DFT results

- YbCuBi (P6₃mc, hexagonal), p-type conduction: r2SCAN + spin-orbit coupling (remark: The undoped crystal's own electrons and holes change the coefficient by 10 μV/K or more up to 10²¹ per cm³ at 300 K, up to 10²¹ at 600 K and up to 10²¹ at 900 K, and the second set's often at heavier doping and lower temperature too. Those values, of which some even have their sign reversed, hang on the overlap, and on giving electrons and holes the same relaxation time. r2SCAN can close a real gap. HSE06 gives these bands no gap) Seebeck coefficient S at T = 600 K and doping concentration 1e+18 cm⁻³ -70 μV/K, Seebeck coefficient S at T = 600 K and doping concentration 1e+19 cm⁻³ -70 μV/K, Seebeck coefficient S at T = 600 K and doping concentration 1e+20 cm⁻³ -71 μV/K, Seebeck coefficient S at T = 600 K and doping concentration 1e+21 cm⁻³ -77 μV/K
- Be(H₂PO₂)₂ (beryllium phosphinate) (P4₁2₁2, tetragonal): r2SCAN+rVV10 formation enthalpy -1.47 eV per atom